Computed values

## ZrSeTe, neutral Te-on-Se antisite in a sheet, 48-atom cell, from the pure elements
PBEsol results
E_form: 0.77 eV

## Fe2Mn5Cr (I4/mmm), neutral Fe on the Mn site (next to 2 Cr, 4 Fe and 6 Mn), 32-site supercell, all Δμ = 0 relative to the elemental phases
PBEsol results
remark: doubtful
E_form: 0.10 eV

## Al2InNP2 (Imm2), neutral Al vacancy, 30-site supercell, all Δμ = 0 relative to the elemental phases
HSE06 results
remark: doubtful: it includes the strain energy of another functional's geometry
E_form: 6.40 eV

## CrAgSrSe3 (P21/m), neutral Cr vacancy, 24-site supercell, all Δμ = 0 relative to the elemental phases
MACE-MPA-0 (machine-learned potential) results
E_form: 1.76 eV

## ordered AgGa0.5Al0.5O2 (I-4), neutral Ag vacancy (site 2 of 2), 32-site supercell, all Δμ = 0 relative to the elemental phases
r2SCAN results
E_form: 1.23 eV

## Cu8PdSc3 (P3m1), neutral Pd on the Sc site (next to 12 Cu and 4 Sc), 36-site supercell, all Δμ = 0 relative to the elemental phases
PBEsol results
E_form: -0.42 eV

## ordered Hf0.5Ti0.5MoN (Pm), neutral Ti on the Hf site, 24-site supercell, all Δμ = 0 relative to the elemental phases
HSE06 results
remark: doubtful: it includes the strain energy of another functional's geometry
E_form: -0.26 eV

## InCuBa3 (C2/m), neutral Ba vacancy (4-fold site), 30-site supercell, all Δμ = 0 relative to the elemental phases
PBEsol results
remark: doubtful: a reported test of magnetic order or of stability may not show what is said of it
E_form: 1.19 eV

## RbGeBr2I (P21/m), neutral I vacancy, 30-site supercell, all Δμ = 0 relative to the elemental phases
r2SCAN results
E_form: 2.33 eV

## MgNiSi3 (I4mm), neutral Si vacancy (5-fold site), 25-atom cell, from the pure elements
r2SCAN results
E_form: 1.22 eV

## SnNb2Ti (P42/mmc), neutral Sn vacancy, 32-site supercell, all Δμ = 0 relative to the elemental phases
HSE06 results
remark: doubtful: it includes the strain energy of another functional's geometry
E_form: 4.84 eV

## Cu3AgBa2As4 (P-4m2), neutral As on the Cu site (5-fold site), 30-site supercell, all Δμ = 0 relative to the elemental phases
vdW-DF2 results
remark: doubtful: it includes the strain energy of another functional's geometry
E_form: 1.74 eV

## Rh6BaGe4 (P-6m2), neutral Ge vacancy (10-fold site), 33-site supercell, all Δμ = 0 relative to the elemental phases
PBEsol results
E_form: 3.50 eV

## Ga3ZnTi12 (P4/mmm), neutral Zn on the Ti site (site 2 of 5), 32-site supercell, all Δμ = 0 relative to the elemental phases
HSE06 results
remark: doubtful: it includes the strain energy of another functional's geometry
E_form: -0.18 eV

## Al2AuPtCa (P4/nmm), neutral N interstitial, 30-site supercell, all Δμ = 0 relative to the elemental phases
PET-OMAD-S (machine-learned potential) results
E_form: 0.12 eV

## TlAlI4 (P21/c), neutral I vacancy (site 4 of 4), 24-atom cell, from the pure elements
PBEsol results
E_form: 2.68 eV